| Compound | Symmetry | Theory | Remark | ΔEf [eV/atom] |
|---|---|---|---|---|
| Th4AsP3Te4 | I-42m | GGA-PBEsol | - | -1.19 |
| β-MoNi4 | - | GGA-PBEsol | doubtful: it includes the strain energy of another functional's geometry | -0.08 |